| compound | system | functional | remark | result |
|---|---|---|---|---|
| amorphous Si3N4 with 4.3 NH2 and 4.3 NH per nm² | SiH3Cl adsorbed, 1.16 nm² cell | r²SCAN+rVV10 | one patch of a glass that a learned potential made; the slab has a lower form | closest Si···N contact, Si of the molecule to N of the surface 2.11 Å; closest Cl···H contact, Cl of the molecule to H of the surface 2.45 Å; adsorption-induced elongation of the molecule's longest-stretched Si-Cl bond 9 %; Bader charge of the adsorbate -0.05 e |
| clean TiN(100) surface | trimethoxy(phenyl)silane adsorbed, simulation cell cross-section 1.16 nm² | r²SCAN+rVV10 | crowded by its periodic images | closest Si···N contact, Si of the molecule to N of the surface 1.75 Å; closest O···Ti contact, O of the molecule to Ti of the surface 2.09 Å; adsorption-induced elongation of the molecule's longest-stretched Si-O bond 11 %; Bader charge of the adsorbate -0.14 e |